Computed values

Within rev-vdW-DF2//r²SCAN+rVV10, the etch step (*N)(*O)2Si(NH2) + HF(g) + H2O(g) → (*N)(*O)SiF(NH2) + *OH + H2O(g) (HF breaking the Si-O back bond, with H2O as the proton's relay) on amorphous Si$_{2}$N$_{2}$O with 1.7 × 10¹⁴ NH$_{2}$/cm², 3.4 × 10¹⁴ OH/cm² and 3.4 × 10¹⁴ NH/cm² (Si center, neighbors before reaction O (1.63 Å), O (1.64 Å), N (1.71 Å) and N (1.72 Å), scission of the 1.63 Å bond, 1.18 nm² cell) (remark: not checked against measurements; its edge-sharing tetrahedra may be unusually reactive; one patch of a glass that a learned potential made; one site of one small amorphous model; the surface is metastable, as it has a lower form) is found to have a reaction energy from separated reactants to separated products of -0.23 eV and an energy of reaction from infinitely separated reactants to surface-bound products prior to desorption of -1.15 eV.